{"formula": "ScOI", "sg": "C2/m, monoclinic", "case": "two-dimensional crystal, 2-layer", "xc": "LAK", "CBM depth below vacuum [eV]": 3.52}